clean anatase TiO2(101), surface Ti atom (bonded to 5 O and H; 0.8 Å below the adsorbate-free surface's top heavy atom) beside intact adsorbed SiH3(NiPr2), surface concentration Γ = 0.86 nm⁻² / PBEsol ΔSCF on r2SCAN+rVV10 geometries (remark: its lab check passed, but had no case like this; its calibration, in a metal, may not carry over; less sure, as electrons probably drifted into a level that the hole pulls down; less sure for a transition metal in a compound) / Ti 2p3/2 core-level binding energy (CLBE, from the surface's pre-adsorption vacuum level, aligned to one measured peak): 462.83 eV
NH/TiN(111) (1 ML, bulk-continuation N sites), surface Ti atom (bonded to 3 N, and to O of the adsorbate; 0.7 Å above the adsorbate-free surface's top heavy atom) beside adsorbed atomic O, surface concentration Γ = 1.08 nm⁻² / r2SCAN ΔSCF on r2SCAN+rVV10 geometries (remark: its lab check passed, but had no case like this; an idealized termination; its calibration, in a metal, may not carry over; a bond of the surface opens) / EB(Ti 2p3/2) (EF = 0, calibrated to one experimental line): 455.20 eV